Computed values

r²SCAN+rVV10 predicts that the (0001) surface of Ca2SnBr6 in R-3m has a γ_surf of 0.09 J/m².